Calculated properties

Task: estimate the r2SCAN result for cleavage through a sheet of Al on Co sites in the (111) plane of CoSi2 [Fm-3m] (fluorite-type structure, 2.05 Al per nm² or 1 per 4 primitive cells of the plane, neutral cell, cut between atomic planes 1.53 Å apart, with Si outermost on both sides, with Al in the crystal before cleaving).
Answer: QTAIM atomic charge q(Al) 1.79 e, shortest Al-Si interatomic distance 2.478 angstrom and out-of-plane expansion at the sheet 0.13 angstrom

Q: What does r2SCAN on r2SCAN+rVV10 geometries give for an Al atom (in C2H6Al; bonded to 2 C, and to 3 Rh of the surface) of the adsorbed product of the step AlMe3 → AlMe2* + Me* on bare Rh(111) slab (at a coverage of 1.01/nm²) (remark: the product may have lower forms)?
A: The net Bader charge of the aluminum atom in the ground state is 2.11 e, the Bader charge of Al with the core hole (hole charge included) is 1.44 e and the screening electrons gained by the adsorbate with the core hole (Bader count, which overstates charge transfer) is 1.45.

Task: estimate the r2SCAN on r2SCAN+rVV10 geometries result for an Al atom (bonded to 3 C, and to O of the surface) of intact adsorbed AlEt3 on surface-hydroxylated m-ZrO$_2$($\bar{1}$11) (4.5 OH_br/nm²) (at a coverage of 0.75/nm²) (remark: a bond of the surface opens).
Answer: net Bader charge of the aluminum atom in the ground state 2.32 e, Bader charge of Al with the core hole (hole charge included) 2.41 e and screening electrons gained by the adsorbate with the core hole (Bader count, which overstates charge transfer) 0.20

Q: What does r2SCAN give for the nitrogen vacancy adjacent to germanium replacing aluminum (V$_\text{N}$–Ge$_\text{Al}$) in w-AlN (charge -2, atom: Al with 3 N at 1.88 to 1.91 Å and 1 Ge at 2.36 Å, 2.4 Å from the defect)?
A: The net Bader charge on Al in the ground state is 2.30 e and the change in Al Bader charge relative to the perfect crystal is -0.11 e.

Q: What does r2SCAN give for (110) cleavage with Al replacing Ni atoms at the fracture plane in intermetallic NiAl [Pm$\bar{3}$m] (2.16 Al per nm² or 1 per 4 primitive cells of the plane, neutral cell, cut between atomic planes 2.02 Å apart, with Ni and Al outermost on both sides, with Al in the crystal before cleaving)?
A: The QTAIM atomic charge q(Al) is 0.20 e, the nearest-neighbour Al-Al distance is 2.602 angstrom and the out-of-plane expansion at the sheet is 0.08 angstrom.

Q: What does r2SCAN give for Al interstitial in a-Hf$_2$Si$_2$O$_5$N$_2$ (charge state +1, averaged over cells) (remark: a learned potential made the glass)?
A: The Bader charge of Al at the migration saddle point is 2.15 e, the N↑ − N↓ at the saddle point of migration is 0.0 μ_B, the d$_{min}$(Al–X), X = any atom, migration saddle point is 1.75 angstrom and the glass strain energy at the top of the migration barrier is 7.45 eV.

Task: estimate the r2SCAN on r2SCAN+rVV10 geometries result for a surface Al atom (bonded to 3 O, and to F of the adsorbate; 0.3 Å above the adsorbate-free surface's top heavy atom; Al-O 1.68 to 1.78 Å, Al-adsorbate F 1.89 Å) beside intact adsorbed SF4 on bare α-Al2O3(0001) (coverage 0.73 per nm²) (remark: partly dissociated, with a bond stretched by over 18%; at best metastable, as a reacted form is lower).
Answer: net Bader charge of the aluminum atom in the ground state 2.48 e and Bader charge of Al with the core hole (hole charge included) 2.96 e

Task: estimate the r2SCAN on r2SCAN+rVV10 geometries result for an Al atom (in C2H6Al; bonded to 2 C, and to Ge of the surface) of the adsorbed product of the step Ge-H* + AlMe3 → Ge-AlMe2* + CH4 on H-terminated Ge(100)-(2×1) (one H per dimer atom) (at a coverage of 0.78/nm²) (remark: the product may have lower forms).
Answer: net Bader charge of the aluminum atom in the ground state 2.12 e, Bader charge of Al with the core hole (hole charge included) 1.53 e and screening electrons gained by the adsorbate with the core hole (Bader count, which overstates charge transfer) 1.06

Task: estimate the r2SCAN on r2SCAN+rVV10 geometries result for an Al atom (in C2H6Al; bonded to 2 C, and to 2 O of the surface) of the adsorbed product of the step O-H* + AlMe3 → O-AlMe2* + CH4 on dehydrated amorphous SiO$_2$ with strained, exposed Si sites and 1.4 free OH/nm² (at a coverage of 0.69/nm²) (remark: one small patch, and a learned potential made the glass; the surface is metastable, as it has a lower form; the product may have lower forms).
Answer: net Bader charge of the aluminum atom in the ground state 2.35 e, Bader charge of Al with the core hole (hole charge included) 2.52 e and screening electrons gained by the adsorbate with the core hole (Bader count, which overstates charge transfer) 0.24

Task: estimate the r2SCAN result for interstitial nitrogen adjacent to aluminum replacing gallium (N$_\text{i}$–Al$_\text{Ga}$) in alpha-GaN (charge +3, atom: Al with 5 N at 1.86 to 2.19 Å and 3 Ga at 2.68 Å, part of the defect).
Answer: net Bader charge on Al in the ground state 2.44 e

Q: What does r2SCAN on r2SCAN+rVV10 geometries give for an Al atom (bonded to 3 C, and to F of the surface) of intact adsorbed AlMe3 on β-Si$_3$N$_4$(0001) surface with 6.0 F and 6.0 NH per nm² (at a coverage of 0.67/nm²) (remark: at best metastable, as a reacted form is lower)?
A: The net Bader charge of the aluminum atom in the ground state is 2.30 e, the Bader charge of Al with the core hole (hole charge included) is 2.39 e and the screening electrons gained by the adsorbate with the core hole (Bader count, which overstates charge transfer) is 0.08.

Q: What does r2SCAN give for an added Al atom (bonded to 1 O at 1.88 Å and 8 Ru at 2.68 to 2.86 Å; in the electrode's outer plane) at Al on Ru's site (in the electrode's outer plane) in a stack of Ru(0001)–amorphous SiO$_2$–Ru(0001) junction with O added at an areal density of 1.1 nm⁻² (remark: one small model of the interface)?
A: The ground-state net Bader charge on the aluminum atom is 1.88 e.